DFT results

According to DFT-HSE06, P4O8 (C2/c) has a computed E_g of 5.63 eV. At the DFT-HSE06 level, Zn3(OH)2F4 (Pnnm) shows a computed E_g of 5.41 eV.